Computed values

free-standing (-101) slab of monoclinic (P21/c) Hf0.5Zr0.5O2 with 8 cation layers, Hf/Zr alternating plane by plane, after adsorption of 3 NH3 per side per 35 Å² cell by r2SCAN+rVV10 (remark: not checked against measurements) => average net cation charge from Bader analysis in cation layer 1 from the surface, mean of both surfaces 2.63 e, average net cation charge from Bader analysis in cation layer 2 from the surface, mean of both surfaces 2.67 e, average net cation charge from Bader analysis in cation layer 3 from the surface, mean of both surfaces 2.66 e, average net cation charge from Bader analysis in cation layer 4 from the surface, mean of both surfaces 2.66 e